{"compound": "Ti2VO4", "space_group": "P4322", "system": "neutral Ti vacancy", "method": "r2SCAN+U", "change of the net moment by a vacancy [μB]": 0.00}
{"compound": "tetragonal Ra2NiScPO3", "space_group": "P4/nmm", "system": "neutral O monovacancy (V_O)", "method": "DFT (r2SCAN)", "change of the net moment by a vacancy [μB]": 0.91}
{"compound": "monoclinic Hf2ZrO", "space_group": "Cc", "system": "neutral O monovacancy (V_O)", "method": "DFT (r2SCAN)", "change of the net moment by a vacancy [μB]": 0.00}
{"compound": "rhombohedral BiMgO3", "space_group": "R3", "system": "neutral O monovacancy (V_O)", "method": "DFT (r2SCAN)", "change of the net moment by a vacancy [μB]": 0.00}
{"compound": "monoclinic Ag2InGaTe2Se2", "space_group": "C2", "system": "neutral Ag monovacancy (V_Ag)", "method": "DFT (r2SCAN)", "change of the net moment by a vacancy [μB]": 0.00}
{"compound": "monoclinic Ba3In2(PO4)4", "space_group": "P21/c", "system": "neutral O monovacancy (V_O)", "method": "hybrid DFT (HSE06)", "change of the net moment by a vacancy [μB]": 0.00}
{"compound": "orthorhombic Mg3MnTe4", "space_group": "Pmn21", "system": "neutral Mn monovacancy (V_Mn)", "method": "r2SCAN+rVV10", "change of the net moment by a vacancy [μB]": 3.02}
{"compound": "C14 HoOs2", "system": "neutral Os monovacancy (V_Os)", "method": "DFT (r2SCAN)", "remark": "4f moments left out", "change of the net moment by a vacancy [μB]": 0.00}
{"compound": "monoclinic In4Se3S2", "space_group": "C2/m", "system": "neutral In monovacancy (V_In)", "method": "r2SCAN+rVV10", "change of the net moment by a vacancy [μB]": 0.00}
{"compound": "rhombohedral ZnAlSbTe", "space_group": "R3m", "system": "neutral Te monovacancy (V_Te)", "method": "r2SCAN+rVV10", "change of the net moment by a vacancy [μB]": 0.00}
{"compound": "monoclinic Mn2V3O8", "space_group": "C2/m", "system": "neutral O monovacancy (v_O)", "method": "r2SCAN+U", "change of the net moment by a vacancy [μB]": 2}
{"compound": "orthorhombic ScMnPt2", "space_group": "Pmmm", "system": "neutral Mn monovacancy (V_Mn)", "method": "DFT (r2SCAN)", "change of the net moment by a vacancy [μB]": 4.84}
{"compound": "monoclinic Mg3Hg2Se5", "space_group": "C2", "system": "neutral Se monovacancy (V_Se)", "method": "r2SCAN+rVV10", "change of the net moment by a vacancy [μB]": 0.00}
{"compound": "triclinic Ga2AlAsTe3", "space_group": "P1", "system": "neutral Al monovacancy (V_Al)", "method": "DFT (r2SCAN)", "change of the net moment by a vacancy [μB]": 0.00}
{"compound": "monoclinic silver monoxide", "system": "neutral O monovacancy (V_O)", "method": "DFT (r2SCAN)", "change of the net moment by a vacancy [μB]": 0.00}
{"compound": "Cu3Au-type MgPt3", "system": "neutral Pt monovacancy (V_Pt)", "method": "DFT (r2SCAN)", "change of the net moment by a vacancy [μB]": 0.00}
{"compound": "monoclinic La2FeGaO6", "space_group": "P21/c", "system": "neutral O monovacancy (V_O)", "method": "DFT (r2SCAN)", "change of the net moment by a vacancy [μB]": 0.00}
{"compound": "tetragonal CdZnSi2As4", "space_group": "I-4", "system": "neutral Cd monovacancy (V_Cd)", "method": "DFT (r2SCAN)", "change of the net moment by a vacancy [μB]": 0.00}
{"compound": "orthorhombic Sc5As4S", "space_group": "Immm", "system": "neutral S monovacancy (V_S)", "method": "DFT (r2SCAN)", "change of the net moment by a vacancy [μB]": 0.00}
{"compound": "orthorhombic AcPt2In", "space_group": "Pnma", "system": "neutral Pt monovacancy (V_Pt)", "method": "DFT (r2SCAN)", "change of the net moment by a vacancy [μB]": 0.00}
{"compound": "orthorhombic NaLaNi", "space_group": "Cmcm", "system": "neutral Ni monovacancy (V_Ni)", "method": "DFT (r2SCAN)", "change of the net moment by a vacancy [μB]": 0.00}
{"compound": "tetragonal Ti6Ga2N", "space_group": "P4/mmm", "system": "neutral N monovacancy (V_N)", "method": "DFT (r2SCAN)", "change of the net moment by a vacancy [μB]": 1.79}
{"compound": "LiMo2O4", "space_group": "Imma", "system": "neutral Mo vacancy", "method": "r2SCAN+U", "change of the net moment by a vacancy [μB]": 2}
{"compound": "orthorhombic Ti2GeO6", "space_group": "Ibam", "system": "neutral O monovacancy (V_O)", "method": "hybrid DFT (HSE06)", "change of the net moment by a vacancy [μB]": 0.00}